Computed values

| Compound | System | Theory | Remark | Result | observed |
|---|---|---|---|---|---|
| a-Ti0.6La0.4O1.8 on GaN | - | r2SCAN meta-GGA | a learned potential made the glass | density ρ of the insulating film 4.692 g/cm3; gate dielectric optical permittivity ε_opt 4.375 | - |
| ZnO(10-10)/MoNi4 interface | - | r2SCAN meta-GGA | - | interface energy E_int 2.12 J/m² | - |
| Zn0.9375Cd0.0625S0.375Te0.625/Hg0.5Cd0.5S on InP(001) | - | HSE06+SOC | - | conduction band step from the first layer to the second layer -1.416 eV; valence band step from the second layer to the first layer 0.771 eV; computed bandgap of the first layer 1.805 eV; computed bandgap of the second layer 1.161 eV | - |
| P63/mmc MnAs(10-10) on Cmcm ZrSi2(010) | - | r2SCAN+rVV10 | - | work of separation 2.34 J/m²; minimum atom–atom distance between film and substrate 2.57 Å; contact potential difference V_CPD 1.58 eV | - |
| 4H SiC(11-20) with a Pnma NiGe(001) overlayer | - | r2SCAN+rVV10 | this method failed a lab check: work of separation | work of separation 2.50 J/m² | - |
| 3C-SiC(001)/WIr3 interface | - | r2SCAN meta-GGA | - | interface energy E_int 1.65 J/m² | - |
| BeO(10−10)/Nb(110) interface | - | r2SCAN+rVV10 with HSE06 band edges | - | n-type barrier height 4.75 eV | - |
| P-3m1 PdTe2(0001) on P63/mmc WSe2(0001) | - | r2SCAN+rVV10 | this method failed a lab check: work of separation | work of separation 0.31 J/m² | - |
| I4/mmm Bi2O2Se(103) with a F-43m AlAs(110) overlayer | - | r2SCAN+rVV10 | - | work of separation 1.22 J/m²; minimum atom–atom distance between film and substrate 1.73 Å; interfacial dipole 0.82 eV | - |
| Fm-3m LaMg3(111)/R-3c Al2O3(01-12) interface | - | r2SCAN+rVV10 with HSE06 band edges | this method failed a lab check: a barrier's change between two metals on one substrate | n-type barrier height 2.99 eV; p-type barrier height 5.20 eV | - |
| largely disordered Pb on amorphous Al2O3 with 7 O/nm² between them | - | r2SCAN meta-GGA | a learned potential made the glass; this method failed its lab check | gate electrode EWF 4.975 eV | - |
| F-43m CuBr(110)/Fd-3m Si(110) stack | - | r2SCAN+rVV10 with HSE06 band edges | not checked against measurements | valence band step from the substrate to the film -0.78 eV; conduction band step from the substrate to the film 0.29 eV | - |
| 3C-SiC(110)/RuZn3 interface | - | r2SCAN meta-GGA | - | interface energy E_int 2.19 J/m² | - |
| Fm-3m NiO(100) on Fm-3m PbSe(100) | - | r2SCAN+rVV10 with HSE06 band edges | - | valence band step from the substrate to the film -1.03 eV | - |
| 1L-PtS2 supported on Td-MoTe2 | - | r2SCAN+rVV10 with HSE06 band edges | this method failed a lab check: a barrier's change between two contacts, against spectra | n-type barrier height 0.704 eV; p-type barrier height 1.946 eV | - |
| Fm-3m CaTe(100)/F-43m CdS(110) stack | - | r2SCAN+rVV10 with HSE06 band edges | - | valence band step from the substrate to the film 1.04 eV; conduction band step from the substrate to the film 0.95 eV | - |
| F-43m CdSe(110) with a F-43m InAs(110) overlayer, fit 2 | - | r2SCAN+rVV10 | - | work of separation 0.48 J/m²; d_min across the interface 2.46 Å; interfacial dipole -0.15 eV | - |
| AlSb(001)/LaSn3 interface | - | r2SCAN meta-GGA | - | interface energy E_int -0.07 J/m² | - |
| I-42d AgInS2(110) on I-42d ZnSiAs2(110) | - | r2SCAN+rVV10 | not checked against measurements | valence band step from the substrate to the film -0.62 eV; conduction band step from the substrate to the film -1.16 eV | - |
| F-43m YPtSb(110)/Pmn21 Ag3PS4(100) stack | - | r2SCAN+rVV10 with HSE06 band edges | - | valence band step from the substrate to the film 1.55 eV; conduction band step from the substrate to the film -0.11 eV | - |
| Nb3Au electrode on a-HfSiO4 | - | r2SCAN meta-GGA | a learned potential made the glass; this method failed a lab check: effective work function on HfO₂ | gate electrode EWF 4.248 eV | - |
| Fd-3m Si(111)/P-3m1 La2O3(0001) stack | - | r2SCAN+rVV10 with HSE06 band edges | - | valence band step from the substrate to the film 3.61 eV; conduction band step from the substrate to the film -0.55 eV | the interface of Si with La2O3: valence band offset = 3 eV (Si's edge is the higher, film, XPS), conduction band offset = 2.3 eV (La2O3's edge is the higher, film, XPS) |
| KTaO3/Bi0.5La0.5ScO3 interface, (001) orientation, at the in-plane lattice constant of KTaO3 | - | a dielectric-dependent hybrid+SOC | this method failed a lab check: barrier for electrons | conduction band step from the first layer to the second layer 1.003 eV | - |
| C2/m As2Te3(001)/R3m InGaZnO4(11-20) stack | - | r2SCAN+rVV10 with HSE06 band edges | - | valence band step from the substrate to the film 2.07 eV; conduction band step from the substrate to the film -0.25 eV | - |
| O_As at the NiAl(001)/GaAs(001) interface | 0.78×10¹⁴ cm⁻² | r2SCAN meta-GGA | an idealized interface; this method failed its lab check on Si and Ge | E(solute at interface) − E(solute in bulk GaAs) -2.10 eV; n-SBH shift relative to the undoped interface 0.01 eV | - |
| KNb0.75Ta0.25O3/LaScO3 interface, (001) orientation, at the in-plane lattice constant of YScO3 | - | a dielectric-dependent hybrid+SOC | this method failed a lab check: barrier for electrons | conduction band step from the first layer to the second layer 3.193 eV | - |
| Pbam PbZrO3(001) with a Fdd2 Ba3P4(110) overlayer | - | r2SCAN+rVV10 | - | work of separation 1.03 J/m²; minimum atom–atom distance between film and substrate 2.61 Å; interfacial dipole -0.40 eV | - |
| Immm Nb3B4(001) on P-3m1 Ni2In3(01-11) | - | r2SCAN+rVV10 | - | work of separation 3.06 J/m²; minimum atom–atom distance between film and substrate 2.10 Å; contact potential difference V_CPD -0.31 eV | - |
| YInO3/LaInO3 on LaInO3(001) | - | a dielectric-dependent hybrid+SOC | this method failed a lab check: barrier for electrons | conduction band step from the first layer to the second layer 0.293 eV | - |
| P63/mmc Sc2O2S(0001) with a P-31m Ta2N(0001) overlayer | - | r2SCAN+rVV10 | - | minimum atom–atom distance between film and substrate 2.05 Å; interfacial dipole 1.45 eV | - |
| Sn_Si substitutional impurity at the NiSi(001)∥Si(001) interface | 1.12×10¹⁴ cm⁻² | r2SCAN meta-GGA | an idealized interface; this method failed its lab check | n-SBH shift relative to the undoped interface -0.03 eV | - |
| YScO3/Pb0.5Sr0.5SnO3 interface, (001) orientation, at the in-plane lattice constant of NdScO3 | - | a dielectric-dependent hybrid+SOC | this method failed a lab check: barrier for electrons | conduction band step from the first layer to the second layer -2.635 eV | - |